Sn-doped InGaZnO₄ (R3m, 25% of Ga sites substituted, 3.1×10²¹ cm⁻³), crystalline, separate Ga and Zn layers, periodic dopants (q = 0), undoped r2SCAN cell, w/o SOC | LAK on r2SCAN geometries (remark: not checked against measurements) | shift of the valence band edge on doping (aligned at the host's cores) -0.085 eV | spectral weight kept by the valence band edge 96 % | share of the valence band edge on Sn 0.2 % | shift of the conduction band edge on doping (aligned at the host's cores) -0.350 eV | spectral weight kept by the conduction band edge 97 % | share of the conduction band edge on Sn 10 %
3C-SiC (F-43m) containing 1.5×10²¹ cm⁻³ of substitutional In_C (3.12% of the C sublattice), periodic charge-neutral doping, pristine r2SCAN lattice constants, SOC not included | HSE06 on r2SCAN geometries (remark: not checked against measurements) | shift of the valence band edge on doping (aligned at the host's cores) -0.285 eV | spectral weight kept by the valence band edge 80 % | share of the valence band edge on In 1.6 % | spin splitting of the valence band edge (minority minus majority) 0.027 eV | shift of the conduction band edge on doping (aligned at the host's cores) 0.040 eV | spectral weight kept by the conduction band edge 93 %